DFT results

Crystal; Symmetry; Case; Method; Principal ¹⁴N hyperfine value (smallest in size) [MHz]; Principal ¹⁴N hyperfine value (middle in size) [MHz]; Principal ¹⁴N hyperfine value (largest in size) [MHz]; Core-polarization part of the isotropic ¹⁴N hyperfine coupling [MHz]
wurtzite aluminium nitride; #186; (Sc_Al + N_i) complex, charge +1, spin 1, about Cs symmetry, nucleus: N with 4 Al at 1.84 to 1.91 Å, 2.72 Å from the atom with the most spin, mean of 2 alike; HSE06; 1.84; 1.90; 4.53; -0.72